Simulation summary

When In₃AlGa₂P₂As₄ in C222 is calculated with PBE, the mean nearest-neighbour (NN) distance of aluminum for a coordination number of 4 is 2.495 Å. We ran PBE on Al2In4As5P in P1 and found that its mean nearest-neighbour (NN) distance of aluminum for a coordination number of 4 is 2.478 Å.